Calculated properties

Formula & Case & Functional & Remark & Result \\
\hline
the reaction Al(CH3CH(CH2)CH3)3* → Al(CH3CH(CH2)CH3)2* + CH3CH(CH2)CH3* on Al/Ni-terminated NiAl(110) precovered with 12.2 Al per nm² & 1.64 nm² cell & harmonic transition-state theory on optB88-vdW//rev-vdW-DF2 & the same calculation in rev-vdW-DF2 missed its lab check on clean surfaces' barriers; may be too fast, as any rise to the separated fragments isn't counted & base-10 logarithm of the forward reaction rate constant in s⁻¹ at 200 °C 12.6; base-10 logarithm of the forward reaction rate constant in s⁻¹ at 300 °C 12.6; base-10 logarithm of the forward reaction rate constant in s⁻¹ at 400 °C 12.7; log10 of the reactive sticking probability at 300 °C 0.0 \\
loss of one H atom from adsorbed SiH$_4$ to the Co/Si-terminated CoSi(100) surface, leaving SiH$_3$* and H* & - & harmonic transition-state theory on r2SCAN+rVV10//rev-vdW-DF2 & the same calculation in rev-vdW-DF2 missed its lab check on barriers; the saddle has no imaginary mode on a rigid slab; it probably has a faster way to split; the saddle is mainly another motion than the bond's breaking; the slab's lower magnetic state isn't used & base-10 logarithm of the forward reaction rate constant in s⁻¹ at 200 °C 11.1; base-10 logarithm of the forward reaction rate constant in s⁻¹ at 300 °C 11.4; base-10 logarithm of the forward reaction rate constant in s⁻¹ at 400 °C 11.6; log10 of the reverse rate constant in s⁻¹ at 300 °C, per site at unit coverages 7.8; log10 of the reactive sticking probability at 300 °C 0.0 \\
the reaction CH2CCHC* → CHCCHC* + H* on Ni(111) & - & harmonic transition-state theory on r2SCAN+rVV10//rev-vdW-DF2 & the same calculation in rev-vdW-DF2 missed its lab check on barriers & base-10 logarithm of the forward reaction rate constant in s⁻¹ at 200 °C 8.9; base-10 logarithm of the forward reaction rate constant in s⁻¹ at 300 °C 9.6; base-10 logarithm of the forward reaction rate constant in s⁻¹ at 400 °C 10.1; log10 of the reverse rate constant in s⁻¹ at 300 °C, per site at unit coverages 6.0 \\
COOH* → CO* + OH* on Si-terminated CoSi$_2$(111) & - & harmonic transition-state theory on RPBE//rev-vdW-DF2 & - & base-10 logarithm of the forward reaction rate constant in s⁻¹ at 200 °C 6.2; base-10 logarithm of the forward reaction rate constant in s⁻¹ at 300 °C 7.5; base-10 logarithm of the forward reaction rate constant in s⁻¹ at 400 °C 8.4; log10 of the reverse rate constant in s⁻¹ at 300 °C, per site at unit coverages -2.8 \\